Compound	Space group	Theory	Remark	Formation energy [eV per atom]
dehydroxylated pyrophyllite (Al2Si4O11)	P-1, #2	r2SCAN+D3(BJ)	-	-3.1
PbGaBO4	Pnma	mBEEF	doubtful: it includes the strain energy of another functional's geometry	-2.1
Ga1 Ni1 O6 Si2	R3, #146	r2SCAN+rVV10	doubtful: it includes the strain energy of another functional's geometry	-2.2
Al1 Hg1 Sr2 Zn2	P-6m2, #187	SG4	-	-0.3